We ran r2SCAN on a neutral native Ba interstitial in Ba$_2$TiSnO$_6$ (#38) (30-atom cell) and found that its largest shift of a host atom is 0.837 Å.

We ran rVV10 on a neutral Se interstitial in Sn4GeSSe9 (P1) (30-atom cell) and found that its largest shift of a host atom is 0.957 Å.

We ran r2SCAN on a neutral interstitial Cu atom in RuAgBi$_2$O$_6$ (#146) (30-atom cell) and found that its largest shift of a host atom is 1.263 Å.

We ran r2SCAN on a neutral interstitial H atom in double perovskite LiLa$_2$SbO$_6$ (40-atom cell) and found that its largest shift of a host atom is 0.481 Å.

We ran r2SCAN on a neutral native Ba interstitial in barium hexafluorosilicate (BaSiF$_6$) (#225) (32-atom cell) and found that its largest shift of a host atom is 0.632 Å.

When a neutral Ga-site vacancy (site 1 of 3) in Y$_4$CoGa$_3$ (#25) (32-atom cell) is calculated with r2SCAN, the largest shift of a host atom is 0.240 Å.

We ran PBEsol on a neutral interstitial N atom in Sc$_2$MnPt$_9$ (#123) (24-atom cell) and found that its largest shift of a host atom is 0.131 Å.

When a neutral interstitial B atom in cubic Laves phase Mg$_2$Th (24-atom cell) is calculated with r2SCAN, the largest shift of a host atom is 0.469 Å.

When a neutral interstitial O atom in ScAuSi (#187) (24-atom cell) is calculated with r2SCAN (remark: doubtful: the cell, or its vacuum, may be too small for this result), the largest shift of a host atom is 0.738 Å.

We ran r2SCAN on a neutral B interstitial in NiGeP3 (Cc) (30-atom cell) and found that its largest shift of a host atom is 0.691 Å.

We ran r2SCAN on a neutral Pd-site vacancy in Ba$_2$Pd$_6$BSb (#12) (30-atom cell) and found that its largest shift of a host atom is 0.247 Å.

When a neutral native Mo interstitial in Ta$_2$Nb$_2$MoP$_5$ (#187) (30-atom cell) is calculated with r2SCAN, the largest shift of a host atom is 0.327 Å.

We ran r2SCAN on a neutral O-site vacancy (next to 1 Rh) in Ba$_3$Rh$_2$BiO$_9$ (#164) (30-atom cell) and found that its largest shift of a host atom is 0.387 Å.

When a neutral interstitial H atom in KYO$_2$ (#194) (32-atom cell) is calculated with PBEsol, the largest shift of a host atom is 0.170 Å.

When a neutral interstitial H atom in antifluorite sodium selenide (#225) (24-atom cell) is calculated with r2SCAN, the largest shift of a host atom is 0.069 Å.

When a neutral native Ta interstitial in TaPt$_2$SSe$_5$ (#156) (36-atom cell) is calculated with r2SCAN+D3(BJ), the largest shift of a host atom is 0.362 Å.

We ran r2SCAN on a neutral interstitial H atom in Cd$_3$Zn$_2$S$_2$Te$_3$ (#8) (30-atom cell) and found that its largest shift of a host atom is 0.639 Å.

We ran r2SCAN on a neutral interstitial Cu atom in KMnSbCl$_6$ (#149) (27-atom cell) and found that its largest shift of a host atom is 1.596 Å.

When a neutral interstitial H atom in K$_2$LiBO$_3$ (#5) (28-atom cell) is calculated with r2SCAN, the largest shift of a host atom is 0.574 Å.

When the neutral copper interstitial (Cu$_\text{i}$) in barium hexafluorostannate (No. 225) (supercell of 32 atoms) is calculated with r2SCAN, the largest shift of a host atom is 0.007 Å.

We ran r2SCAN on a neutral native Rh interstitial in CaRh$_2$O$_6$ (#162) (27-atom cell) and found that its largest shift of a host atom is 0.203 Å.

When a neutral interstitial N atom in NbCo$_9$Al$_2$ (#123) (48-atom cell) is calculated with PBEsol, the largest shift of a host atom is 0.112 Å.

When a neutral interstitial O atom in V$_4$CrCo (#123) (24-atom cell) is calculated with r2SCAN, the largest shift of a host atom is 0.326 Å.

When a neutral interstitial Li atom in NaAlP$_2$S$_6$ (#43) (40-atom cell) is calculated with r2SCAN, the largest shift of a host atom is 0.073 Å.